r²SCAN+rVV10 run on unsupported (111) nanosheet comprising 6 cationic layers of orthorhombic Pca21-ZrO₂, polar axis c, with 1 × (OH⁻ added on the positive face and H⁺ added on the negative face), doped with 1 Si for Zr per 46 Å² cell, dopants in the outermost cation layer at the polarization's positive face (remark: not checked against measurements) finished: Si substitution energy referenced to α-cristobalite (taken up) and monoclinic ZrO₂ (given off) = 0.655 eV per Si